{"compound": "tetragonal Mg2Cd2CoCu3", "space_group": "P4mm", "system": "1/1 superlattice", "method": "r²SCAN", "orbital moment m_orb of the most strongly magnetic element [μB]": 0.083, "Poisson's ratio from the Hill-averaged bulk and shear moduli": 0.316, "polycrystalline longitudinal elastic wave velocity vl [km s⁻¹]": 4.337, "aggregate shear-wave velocity VS [km s⁻¹]": 2.251, "ΘD (elastic) [K]": 302.0}
{"compound": "trigonal NaCuClI", "space_group": "P3m1", "method": "PET-OMat-S (machine-learned potential)", "elastic stiffness constant C11 [GPa]": 37.94, "elastic stiffness constant C12 [GPa]": 23.78, "elastic stiffness constant C13 [GPa]": 16.42, "elastic stiffness constant C33 [GPa]": 27.62, "elastic stiffness constant C44 [GPa]": 0.03, "maximum zone-centre phonon frequency ω_max of the modelled cell [cm⁻¹]": 222.8}